Calculated properties

compound  case  method  remark  result
step in which adsorbed AlH(CH<sub>3</sub>)<sub>2</sub>Cl and adsorbed TiCl<sub>3</sub> react to give adsorbed Ti(CH<sub>3</sub>)Cl<sub>3</sub> and adsorbed AlH(CH<sub>3</sub>)Cl on Al-terminated Al<sub>3</sub>Ti(110)  -  harmonic transition-state theory on rev-vdW-DF2  this method missed its lab check on barriers; a lower path, on which other bonds change too, may exist  log10 of the forward rate constant in s⁻¹ (200 °C, per site at unit coverages) 3.2; log10 of the forward rate constant in s⁻¹ (300 °C, per site at unit coverages) 4.7; log10 of the forward rate constant in s⁻¹ (400 °C, per site at unit coverages) 5.8; log10 of the backward rate constant in s⁻¹ (300 °C, per site at unit coverages) 1.7
decomposition of adsorbed Ru(CH<sub>2</sub>CHCHCH<sub>2</sub>)(CO)<sub>3</sub> to adsorbed Ru(CO)<sub>3</sub> and adsorbed CH<sub>2</sub>CHCHCH<sub>2</sub> on Ru(0001) with 10.1 preadsorbed O atoms per nm²  A = 1.59 nm²  harmonic transition-state theory on RPBE//rev-vdW-DF2  a ligand is bound by another atom than usual; the barrier may be too high, as the path starts above the reactants' lowest state; only an estimate, as no saddle converged; may be too fast, as any rise to the separated fragments isn't counted; the reactant is unbound in this method, so this means little  log10 of the forward rate constant in s⁻¹ (200 °C) 13.0; log10 of the forward rate constant in s⁻¹ (300 °C) 13.1; log10 of the forward rate constant in s⁻¹ (400 °C) 13.1
reaction AlCl3* → AlCl2* + Cl* on Al-terminated θ-CuAl2(001) precovered with 1.1 iPr-amd per nm²  1.83 nm² cell, iPr-amd: N,N'-diisopropylacetamidinate  harmonic transition-state theory on rev-vdW-DF2  this method missed its lab check on clean surfaces' barriers; may be too fast, as any rise to the separated fragments isn't counted  log10 of the forward rate constant in s⁻¹ (200 °C) 9.8; log10 of the forward rate constant in s⁻¹ (300 °C) 10.3; log10 of the forward rate constant in s⁻¹ (400 °C) 10.7; log10 of the reaction probability per collision from the gas (300 °C, if the layer doesn't block it) 0.0
reaction Ir(EtCp)(cod)* + O* → Ir(EtCp)* + cyclo[CH(O)CH2CH2CHCHCH2CH2CH]* on Ir(211)  cod: 1,5-cyclooctadiene  harmonic transition-state theory on r2SCAN+rVV10//rev-vdW-DF2  the same calculation in rev-vdW-DF2 missed its lab check on barriers; an adsorbate's ring lies on the surface, and has nearly left its metal; the barrier may be far too high, as the path may not begin at the reactant's lowest pose; only an estimate, as no saddle converged  log10 of the forward rate constant in s⁻¹ (200 °C, per site at unit coverages) -16.5; log10 of the forward rate constant in s⁻¹ (300 °C, per site at unit coverages) -11.0; log10 of the forward rate constant in s⁻¹ (400 °C, per site at unit coverages) -7.1; log10 of the backward rate constant in s⁻¹ (300 °C, per site at unit coverages) -16.6
H<sub>2</sub>* → 2 H* on Br-precovered Mo(321) (7.2 Br/nm²)  A = 1.11 nm²  harmonic transition-state theory on r2SCAN+rVV10//rev-vdW-DF2  the same calculation in rev-vdW-DF2 missed its lab check on clean surfaces' barriers  log10 of the forward rate constant in s⁻¹ (200 °C) 12.9; log10 of the forward rate constant in s⁻¹ (300 °C) 12.9; log10 of the forward rate constant in s⁻¹ (400 °C) 12.9; log10 of the backward rate constant in s⁻¹ (300 °C, per site at unit coverages) 1.4; log10 of the reaction probability per collision from the gas (300 °C, if the layer doesn't block it) -0.1
reaction Mo((CH3)3CN)2(N(CH3)2)2* → Mo(CH3C(CH2)(CH3)N)((CH3)3CN)(N(CH3)2)2* + H* on Si-terminated tetragonal MoSi2(112) precovered with 4.8 CH3 per nm²  A = 1.65 nm²  harmonic transition-state theory on RPBE//rev-vdW-DF2  the surface itself rearranges; the layer rearranges into a higher form than its reference, and a lower one may exist; may be too fast, as any rise to the separated fragments isn't counted; the reactant is unbound in this method, so this means little  log10 of the forward rate constant in s⁻¹ (200 °C) -61.6; log10 of the forward rate constant in s⁻¹ (300 °C) -49.6; log10 of the forward rate constant in s⁻¹ (400 °C) -41.2
the reaction CH3CHCH2* → CH3CHCH* + H* on Si/Ti-terminated C54-TiSi2(131) (axes a < b < c)  -  harmonic transition-state theory on optB88-vdW//rev-vdW-DF2  the same calculation in rev-vdW-DF2 missed its lab check on barriers  log10 of the forward rate constant in s⁻¹ (200 °C) 4.9; log10 of the forward rate constant in s⁻¹ (300 °C) 6.3; log10 of the forward rate constant in s⁻¹ (400 °C) 7.3; log10 of the backward rate constant in s⁻¹ (300 °C, per site at unit coverages) 4.7; log10 of the reaction probability per collision from the gas (300 °C) -1.1
reaction Al(CH3CH(CH2)CH3)2I* → Al(CH3CH(CH2)CH3)I* + CH3CH(CH2)CH3* on Al/Cu-terminated η2-CuAl(001) (axes b < c < a)  -  harmonic transition-state theory on optB88-vdW//rev-vdW-DF2  the same calculation in rev-vdW-DF2 missed its lab check on barriers; no saddle was found on the path  log10 of the forward rate constant in s⁻¹ (200 °C) 12.6; log10 of the forward rate constant in s⁻¹ (300 °C) 12.8; log10 of the forward rate constant in s⁻¹ (400 °C) 12.9; log10 of the backward rate constant in s⁻¹ (300 °C, per site at unit coverages) 9.9; log10 of the reaction probability per collision from the gas (300 °C) 0.0